Computed values

We ran DFT-r2SCAN on Ba2AlSi [No. 38] and found that its magnetisation is 0.064 T and its spin polarisation at Fermi level is -16 %. When Tl2Nb6VCl18 [R-3] is calculated with r2SCAN+U, the magnetisation is 0.056 T. We ran DFT-r2SCAN on Gd3Mn2C6 [No. 176] and found that its magnetisation is 1.46 T and its spin polarisation at Fermi level is 10 %. When CeFe2Si2 [No. 139] is calculated with DFT-r2SCAN, the magnetisation is 0.84 T and the spin polarisation at Fermi level is 49 %. When Co3Ni2Ga3 [No. 6] is calculated with DFT-r2SCAN, the magnetisation is 0.65 T and the spin polarisation at Fermi level is -30 %. We ran DFT-r2SCAN on Co3Ga [No. 59] and found that its magnetisation is 1.25 T and its spin polarisation at Fermi level is -56 %. We ran DFT-r2SCAN on La2Fe25P12 [No. 55] and found that its magnetisation is 0.90 T and its spin polarisation at Fermi level is -23 %. We ran r2SCAN+rVV10 on CsCuUSe3 [No. 63] and found that its magnetisation is 0.13 T. When La4Co3RuO12 [No. 2] is calculated with r2SCAN+U, the magnetisation is 0.43 T. We ran r2SCAN+rVV10 on C18H22CuN4O8S2 [P-1] and found that its magnetisation is 0.024 T. When VFeB [No. 63] is calculated with DFT-r2SCAN, the magnetisation is 0.79 T and the spin polarisation at Fermi level is 15 %. We ran r2SCAN+U on Cs2RbPuBr6 [P21/c] and found that its magnetisation is 0.13 T. We ran DFT-r2SCAN on TlPuGeO5 [No. 2] and found that its magnetisation is 0.29 T. When Ba5Zn [No. 12] is calculated with DFT-r2SCAN, the magnetisation is 0.017 T and the spin polarisation at Fermi level is 1 %. When Ti2Mn3Si4 [No. 64] is calculated with DFT-r2SCAN, the magnetisation is 0.37 T and the spin polarisation at Fermi level is -2 %. We ran DFT-r2SCAN on Li6CuF8 [I4/mmm] and found that its magnetisation is 0.086 T.